DFT results

[PW91] Ga5Sb4Bi (space group R3m): calculated bandgap = 0.0 eV
[r²SCAN] Nb3VO8 (space group Cmmm) (remark: not the ground state): net spin moment = 0.3 Bohr magnetons per atom
[GFN1-xTB (tight binding)] SnSi7 (space group Pmm2): volume = 23 Å3/atom
[LDA] ordered PbSi0.5Ge1.5 (space group Cm): electronic density of states near the Fermi level (within about 0.2 eV) = 0.062 states/eV per atom
[PBEsol] Fe2Co3Ni3 (space group Pmc21), +1.8% shear strain between [001] and [010]: electronic density of states near the Fermi level (within about 0.4 eV) = 0.922 states/eV per atom, spin polarization P close to the Fermi level = -42.58 %, maximum site-projected spin moment = 2.650 Bohr magnetons, elastic strain energy = 0.663 meV atom⁻¹, shear component of the stress tensor = 1.091 GPa
[PET-OMat-S (machine-learned potential)] Ge4SnSe5 (space group I4/mmm) (remark: without LO-TO splitting): highest optical phonon frequency at Γ = 172 cm⁻¹
[PBEsol] VWS4 (space group P-6m2): electronic density of states near the Fermi level (within about 0.2 eV) = 0.330 states/eV per atom, spin polarization P close to the Fermi level = -34.40 %, maximum site-projected spin moment = 0.772 Bohr magnetons
[MACE-MPA-0 (machine-learned potential)] Hf2LaRbO6 (space group P4/mmm): B0 = 171 GPa
[PET-OMAD-S (machine-learned potential)] Rb2TeO3 (space group C2/m), -2% biaxial strain in the (010) plane: elastic strain energy = 2.419 meV atom⁻¹, avg. in-plane stress (+ = tension) = -0.853 GPa
[PBE] B13Ge2 (space group R-3m): volume = 9 Å3/atom
[MACE-MPA-0 (machine-learned potential)] SrCaHf2O6 (space group Pmm2): ΔHf = -3.5 eV per atom
[r²SCAN] Hf2YLaO7 (space group Imma): calculated lowest direct band-gap energy E_dir = 4.375 eV
[PET-OMat-S (machine-learned potential)] NbP (space group I41md), ε_biax = -0.5% in the (001) plane: softest optical mode frequency at q = 0 (negative if unstable) = 178.1 cm⁻¹
[r²SCAN] cubic Na2S, ε_biax = -0.8% in the (001) plane: calculated bandgap = 3.2 eV
[PET-OMAD-S (machine-learned potential)] W4VSi10 (space group I4/mmm) (remark: without LO-TO splitting): highest optical phonon frequency at Γ = 424 cm⁻¹
[r²SCAN+rVV10] Ta5W3 (space group Im-3m): electronic density of states near the Fermi level (within about 0.2 eV) = 0.901 states/eV per atom